Computed values

formula & symmetry & system & theory & remark & CBM effective mass [m₀] \\
\hline
H3OBr & R3m, No. 160 & 2D sheet, 1 ML & rVV10 & - & 0.51 \\
HgCd2SSe2 & I-4m2, No. 119 & - & SCAN & - & 0.04 \\
RhTeBr & C2/m, No. 12 & 2D sheet, 1 ML & rVV10 & - & 0.37 \\
scheelite VLuO4 & - & - & r2SCAN & - & 2.28 \\
BiInPd2Ti2 & I-42d, No. 122 & - & r2SCAN & doubtful & 0.94 \\
MgPSe3 & R-3, No. 148 & - & r2SCAN+D3(BJ) & doubtful: two programs disagree under rVV10 & 0.62 \\
SbTeBr & P3m1, No. 156 & 2D sheet, 2-layer stack & r2SCAN+D3(BJ) & - & 0.20 \\
GaAlSbAs & Cmmm, No. 65 & - & r2SCAN & - & 0.07 \\
BiScSe3 & P21/m, No. 11 & - & BEEF-vdW & - & 0.66 \\
Zr2Hf3S2Se8 & Cm, No. 8 & 2D sheet, 2-layer stack & r2SCAN+rVV10 & doubtful & 0.40 \\
Mo3W2S9Se & Cm, No. 8 & - & LDA & doubtful & 0.65 \\
RbGeSbBr6 & P312, No. 149 & - & PBEsol+D3(BJ) & - & 0.63 \\